{"compound": "hydroxylated monoclinic HfO2(-111), with 2.3 terminal OH, 2.3 bridging OH and 2.3 H2O per nm²", "system": "one impact of a neutral 25 eV Ar atom, incident along the normal, on a line that passes 1.16 Å from H 0.2 Å above the top and 1.18 Å from O 0.3 Å below the top, slab at 0 K, depths below the host's highest atom, negative above it", "method": "r2SCAN molecular dynamics", "remark": "one trajectory, not a mean", "depth z of the projectile 42.1 fs into the simulation [Å]": 0.79, "depth z of the projectile 51.6 fs into the simulation [Å]": 1.29, "depth z of the projectile 59.4 fs into the simulation [Å]": 1.48, "depth z of the projectile 71.3 fs into the simulation [Å]": 1.31, "depth z of the projectile 97.1 fs into the simulation [Å]": 0.18, "depth z of the projectile 107.7 fs into the simulation [Å]": -0.39}
{"compound": "surface obtained by adding 13.5 F atoms per nm² to pristine Si(100) with tilted dimers in p(2×2) order", "system": "one impact of a neutral 25 eV He atom, normal incidence, impact parameters 0.72 Å to F (1.0 Å above the surface) and 1.81 Å to Si (0.2 Å below), slab at 0 K, depth measured from the topmost host atom, positive inward", "method": "r2SCAN molecular dynamics", "remark": "one trajectory, not a mean", "depth z of the projectile 77.1 fs into the simulation [Å]": -3.98}